First-principles data

Q: What does r²SCAN give for HfRh5P (space group P4/mmm)?
A: The shortest Rh–P distance is 2.38 Å and the shortest Hf–Rh distance is 2.76 Å.

Task: estimate the r2SCAN+rVV10 result for V3Se4S2 (space group P-6m2).
Answer: average partial charge on vanadium by Bader partitioning 1.41 e, average partial charge on selenium by Bader partitioning -0.67 e and average partial charge on sulfur by Bader partitioning -0.78 e

Task: estimate the r²SCAN result for Co2B (space group Pnma).
Answer: slope of ln(magnetic moment) vs. ln(volume) 2.40 and bulk modulus B 246 GPa

Task: estimate the r2SCAN+rVV10 result for La8P3Se4S (space group R-3m).
Answer: number of electrons in occupied 5d states per La atom 2.0, number of electrons in occupied 4f states per La atom 0.2, mean energy of the filled lanthanum 4f states measured from the Fermi level -2.44 eV, number of electrons in occupied 3p states per P atom 3.7, mean energy of the filled phosphorus 3p states measured from the Fermi level -2.70 eV and number of electrons in occupied 4p states per Se atom 4.5

Q: What does r²SCAN give for LiAcSiO4 (space group Pnma)?
A: The shortest Si–O distance is 1.62 Å, the shortest Li–O distance is 1.96 Å and the shortest Ac–O distance is 2.51 Å.

Q: What does r²SCAN give for Rh3CuZn2 (space group Cmmm)?
A: The average partial charge on rhodium by Bader partitioning is -0.38 e, the average partial charge on copper by Bader partitioning is 0.22 e and the average partial charge on zinc by Bader partitioning is 0.46 e.

Task: estimate the r²SCAN result for Ti4PTe5 (space group C2/m).
Answer: number of electrons in occupied 3d states per Ti atom 2.9, mean energy of the filled titanium 3d states measured from the Fermi level -2.16 eV, number of electrons in occupied 3p states per P atom 3.9, mean energy of the filled phosphorus 3p states measured from the Fermi level -4.14 eV, number of electrons in occupied 5s states per Te atom 1.8 and mean energy of the filled tellurium 5s states measured from the Fermi level -11.21 eV

Q: What does r²SCAN give for Mg2Zn2Ga3 (space group C2/m)?
A: The real permittivity ε′ at 633 nm is -27 and the imaginary part of the dielectric function at 633 nm is 27.

Task: estimate the r²SCAN result for YNi2Zn5 (space group Immm).
Answer: unscreened free-electron (Drude) plasma energy 5.42 eV, minimum principal-axis bare plasma energy ħω_p,min 4.84 eV, lowest plasmon frequency 13.25 eV, −Re(ε)/Im(ε) at a wavelength of 633 nm 0.82, solar-weighted absorptance of an optically thick sample 29 % and T_vis of a 10 nm film 31 %

Task: estimate the r²SCAN result for Nd2(C2O4)(HPO3)2·4H2O (space group P-1).
Answer: number of electrons in occupied 3p states per P atom 1.4, phosphorus 3p band centre (filled states only, valence band top at zero) -4.95 eV, number of electrons in occupied 2p states per O atom 4.9 and oxygen 2p band centre (filled states only, valence band top at zero) -2.73 eV

Task: estimate the r2SCAN shifted to the HSE06 gap result for BaCa3Si10O6N12 (space group P1).
Answer: long-wavelength index of refraction 1.87, ε_∞ 3.49, n(589 nm) 1.89, long-wavelength birefringence 0.028, Δn at 589 nm 0.029 and Abbe number 51

Q: What does r²SCAN give for La2Ag3ZnSn4 (space group P-4m2)?
A: The PDOS(E_F) of lanthanum 5d orbitals per eV per atom of La is 0.49, the PDOS(E_F) of lanthanum 4f orbitals per eV per atom of La is 0.084, the PDOS(E_F) of silver 4d orbitals per eV per atom of Ag is 0.055, the PDOS(E_F) of zinc 3d orbitals per eV per atom of Zn is 0.007, the PDOS(E_F) of tin 5s orbitals per eV per atom of Sn is 0.042 and the PDOS(E_F) of tin 5p orbitals per eV per atom of Sn is 0.28.

Task: estimate the r2SCAN+rVV10 result for C9H14AgN5S3 (space group P63/m).
Answer: average volume of silver atoms by Bader partitioning 19.6 Å^3, average volume of carbon atoms by Bader partitioning 8.6 Å^3, average volume of nitrogen atoms by Bader partitioning 14.6 Å^3, average volume of hydrogen atoms by Bader partitioning 4.7 Å^3 and average volume of sulfur atoms by Bader partitioning 25.4 Å^3

Task: estimate the r²SCAN result for Sr2SnGe2 (space group P4/mbm).
Answer: spectral width of the indefinite-permittivity range 0.00 eV and interband ε_2 averaged over 800–2500 nm 23

Task: estimate the r²SCAN result for In6Ga3Sn (space group R32).
Answer: Im ε_inter at ħω = 3 eV 7.2 and Im ε_inter at ħω = 5 eV 1.6

Task: estimate the r2SCAN+rVV10 result for C6H5BrN2O (space group P21/c).
Answer: convex hull distance ΔE_hull 263 meV atom⁻¹, cohesive energy 4.96 eV per atom and ρ 2.00 g/cc